At the LDA level, CrNi4 [I4/m] shows a theoretical VBM–CBM gap of 0.00 eV.

At the DD-RSH-CAM level, ordered Ge0.5Si0.5C [P-6m2] (at 3 GPa) shows a theoretical VBM–CBM gap of 1.98 eV.

According to PBEsol, CsRbAu2Se2 [Amm2] has a theoretical VBM–CBM gap of 1.60 eV.

At the AM05 level, MoNi2 [P6/mmm] shows a theoretical VBM–CBM gap of 0.00 eV.